Computed values

The reaction MoCp2H2 → MoH2(C5H5)* + C5H5* (MoCp2H2 = bis(cyclopentadienyl)dihydridomolybdenum) on bare Pt(111) slab (10 Pa gas pressure, 1.07 nm² cell) was studied in transition-state theory on r²SCAN+rVV10 (remark: this method missed its lab check on sticking probabilities; a higher saddle may lie on the way; its electronic state is in doubt; the adsorbed molecule has a nearly broken bond; the path was followed in a higher electronic state), where its Arrhenius activation energy of the reaction from the adsorbed state at 250 °C equals 0.41 eV, its log10 of the pre-exponential factor for the reaction from the adsorbed state in s⁻¹ at 250 °C equals 13.7 and its log10[k(250 °C)/s⁻¹] for the adsorbed precursor state reacting equals 9.7.